Computed values

DFT-HSE06 run on cubic Na3AuO (space group Pm-3m), +3% equibiaxial strain in (001) finished: calculated band gap = 1.75 eV